Calculated properties

G0W0@ωB97X-D3(BJ)//ωB97X-D3(BJ) gives gaseous Pd(OH) (name: hydroxopalladium) (remark: not checked against measurements) a binding energy of occupied level 1 (counted from the highest, with levels of like energy grouped) of 8.9 eV, a binding energy of occupied level 2 (counted from the highest, with levels of like energy grouped) of 9.1 eV, a binding energy of occupied level 3 (counted from the highest, with levels of like energy grouped) of 9.1 eV, a binding energy of occupied level 4 (counted from the highest, with levels of like energy grouped) of 9.8 eV, a binding energy of occupied level 5 (counted from the highest, with levels of like energy grouped) of 10.4 eV and a binding energy of occupied level 6 (counted from the highest, with levels of like energy grouped) of 11.0 eV. r2SCAN predicts that an O atom (bonded to 2 In and 2 Zn; 2.91 Å from the defect) at an O vacancy holding one H (charge +1; as H on metal; the missing O was bonded to 1 In and 3 Zn; nearest metals Zn at 1.9 Å, Zn at 2.0 Å, In at 2.3 Å, Zn at 2.6 Å and Zn at 3.4 Å) in amorphous oxide of In and Zn in the atomic ratio 1:2 (remark: such values missed their lab check; a learned potential made the glass) has a quadrupole coupling C_Q of ¹⁷O of 2.35 MHz and a field-gradient asymmetry η of 0.39. BEEF-vdW on rev-vdW-DF2 geometries predicts that an ordered monolayer of the phosphonic acid C12H11O3P (R-PO(OH)2 → RPO3H* + H*, R = biphenyl-4-yl, H* on a surface anion) on bare ZnO(10-10) in the wurtzite structure (1-molecule cell, 2.98 molecules/nm²) (remark: not checked against measurements) has a reaction energy per molecule (from the uncoated surface and the gas, negative if favourable) of -3.44 eV. r2SCAN+rVV10 gives the band of the rock of CH3 bonded to In (mixed with the motion of the slab's own bonds; 3 modes per cell) at the reacting site after the step O-SiMe3* + InMe3 → O-InMe2* + SiMe4 (earlier: SiMe3(NMe2) binds at O-H and loses NMe2 as HNMe2) on α-cristobalite SiO2(101) with 4.9 single silanols per nm² (1.6 nm² cell) (remark: not checked against measurements; the product may have lower forms; less sure, as it couples to atoms that were held) an infrared intensity (per cell, field normal to the surface) of 57 km/mol. TASK on r2SCAN geometries gives ZnTe (F-43m) with Cl on 6.25% of the Te sites (1.1×10²¹ cm⁻³) (periodic array of neutral dopants, at the undoped r2SCAN+rVV10 lattice, no spin-orbit coupling) (remark: the same calculation in HSE06 missed its lab check; the sampled k-points may miss some valleys) a rise of the absorption edge (undoped host with as many electrons in jellium) of 0.643 eV, an optical effective mass (undoped host with as many electrons in jellium) of 0.301 m_e and a unscreened plasma energy (undoped host with as many electrons in jellium) of 2.26 eV. PBEsol ΔSCF on r2SCAN+rVV10 geometries gives a surface O atom (bonded to H and Sn, and to Zn of the adsorbate; 0.1 Å above the adsorbate-free surface's top heavy atom; one of 2 alike) beside the adsorbed product of the step O-H* + O-ZnEt* → (O)2Zn* + C2H6 (earlier: ZnEt2 binds at O-H and loses Et as C2H6) on rutile SnO2(110) bearing terminal and bridging OH at 4.7 and 4.7 nm⁻² respectively (adsorbate coverage of 0.78 per nm²) (remark: its lab check passed, but had no case like this; the product may have lower forms) a core-level O 1s binding energy (from the vacuum level of the adsorbate-free surface, calibrated to one measured line) of 537.18 eV and a core-level O 1s binding-energy shift (relative to the substrate's own line) of 1.24 eV. r2SCAN predicts that an O atom (bonded to 4 In; 1.79 Å from the defect) at an O vacancy (charge +2; the missing O was bonded to 3 In; nearest metals In at 2.1 Å, In at 2.1 Å, In at 2.7 Å, Zn at 3.0 Å and In at 3.8 Å) in amorphous oxide of In and Zn in the atomic ratio 5:1 (remark: not checked against measurements; a learned potential made the glass; without the cell's charged background, about 0.2 eV higher per unit of positive charge; with the core hole its sign may differ) has an initial-state O 1s binding-energy shift (relative to its element's mean in the defect-free film) of 0.31 eV and an initial-state O 1s binding-energy shift (relative to the same atom without the defect) of 0.12 eV. r2SCAN predicts that a Ga atom (bonded to 5 O; 2.95 Å from the defect) at interstitial H (charge -1; as a hydroxyl; nearest metals Ga at 2.5 Å, Zn at 2.6 Å, Ga at 2.7 Å, Zn at 2.8 Å and Ga at 3.0 Å) in amorphous oxide of Ga and Zn in the atomic ratio 5:1 (remark: such values missed their lab check; a learned potential made the glass; metals trap two of the electrons) has a quadrupole coupling C_Q of ⁷¹Ga of -22.3 MHz and a field-gradient asymmetry η of 0.33. HSE06 gives a regular Si–Si bond with an extra F near the interface of SiO2 on Si0.75Ge0.25(001) strained to the silicon lattice (1.6 Å from interface 1 on the Si0.75Ge0.25 side) (remark: one site in one model; not checked against measurements) a binding energy (positive if bound) relative to a free F atom (charge +1 before and after) of 5.30 eV, a binding energy (positive if bound) relative to a free F atom (Fermi level at the VBM of Si0.75Ge0.25) of 4.18 eV and a binding energy (positive if bound) relative to a free F atom (Fermi level at mid-gap of Si0.75Ge0.25) of 3.73 eV. r2SCAN gives a Hf-on-Y substitution complexed with a missing O atom in cubic Y2O3 (space group #206) (charge -1, on the Y site with 6 O at 2.25 to 2.33 Å, atom: O with 3 Y at 2.25 to 2.28 Å and 1 Hf at 2.39 Å, 2.4 Å from the defect) (remark: the vacancy's electrons may be shared out unevenly) a Bader charge of O (ground state) of -1.48 e and a change in the Bader charge of O (from the perfect crystal) of -0.01 e. r2SCAN gives nitrogen substituting for oxygen in amorphous indium gallium zinc oxide (In:Ga:Zn = 1:1:4) (O site with Ga–O = 1.83 Å, Zn–O = 1.98 Å and In–O = 2.05 Å before defect formation) (remark: a learned potential made the glass; not checked against measurements, and a related check on crystals missed; a single hole may be bound too weakly; one site in one model; includes a lasting rearrangement of the glass) a transition level below conduction band (+1/0) of 0.10 eV and a transition level above valence band (+1/0) of 1.04 eV. optB86b-vdW on r2SCAN geometries gives Na solute in V2N (space group #162) (chemical-potential range limited by precipitation of the pure elements or by vacancies forming spontaneously, without other compounds as competing phases) (remark: the same calculation in r2SCAN missed its lab check) an equilibrium activation energy of diffusion by V vacancies, from its most stable site (V-rich) of 5.18 eV and an equilibrium activation energy of diffusion by V vacancies, from its most stable site (N-rich) of 3.53 eV. HSE06 on r2SCAN+rVV10 geometries predicts that ferroelectric Pca21-phase Hf0.5Zr0.5O2 with uncompensated V_O (1.56% of O sites) (Hf16Zr16O63 SQS supercell, one configuration, matched to the polar phase's (001) plane at +2% biaxial strain, own lowest-energy orientation) (remark: not checked against measurements) has a theoretical band gap (counting any defect levels) of 2.32 eV. harmonic transition-state theory on optB88-vdW//rev-vdW-DF2 gives the reaction Ti(cyclo[CCHCHCHCH])(Cp)* → Ti(Cp)* + cyclo[CCHCHCHCH]* on Si/Ti-terminated Ti5Si3(0001) (remark: the same calculation in rev-vdW-DF2 missed its lab check on barriers; the program warned about an electronic state; an adsorbate's ring lies on the surface, and has nearly left its metal; the path may rise further; only an estimate, as no saddle converged) a log10 of the forward rate constant in s⁻¹ (200 °C) of 6.3, a log10 of the forward rate constant in s⁻¹ (300 °C) of 7.3 and a log10 of the forward rate constant in s⁻¹ (400 °C) of 8.1. PBEsol predicts that AlN in the wurtzite structure with 25% Mg and 25% Hf cation substitution in the form of all-dopant cation columns along the c direction (no external stress, supercell composition Al24Mg12Hf12N48) has a longitudinal sound speed along c at open circuit of 6.64 km/s. r2SCAN predicts that ScN (space group #225) ([110] tensile deformation with full transverse and shear relaxation) has a transverse strain (along [001], at 1% tensile strain) of -0.2 %, a transverse strain (along [001], at 2.5% tensile strain) of -0.6 % and a transverse strain (along [001], at 5% tensile strain) of -1.2 %.